Calculated properties

When the (1 3 0) surface of CaLa$_4$O$_6$ (C2/m, monoclinic) is calculated with DFT-r2SCAN, the E$_{surf}$ is 0.6 J/m^2.